Computed values

| crystal | case | method | remark | nuclear quadrupole coupling constant C_Q of ⁶⁷Zn [MHz] |
|---|---|---|---|---|
| amorphous In-Ga-Zn-O (In:Ga:Zn = 2:1:2) | Zn atom (bonded to 5 O; to 4 O without the defect; 3.77 Å from the defect) at interstitial H (charge -1; as a hydroxyl; nearest metals Zn at 2.3 Å, In at 2.5 Å, Zn at 2.5 Å, In at 2.6 Å and Ga at 2.7 Å) | LAK on r2SCAN geometries | such values missed their lab check; a learned potential made the glass; it may ionize in a larger cell; metals trap two of the electrons, and in HSE06 such forms are almost never as stable as charge +1; includes a lasting rearrangement of the glass | -15.8 |
| amorphous InGaZnO4 of low density (4.75 g/cm³) | Zn atom (bonded to 4 O at 1.90 to 2.17 Å), defect-free, quenched sample 8 | HSE06 on r2SCAN geometries | such values missed their lab check; a learned potential made the glass | 34.8 |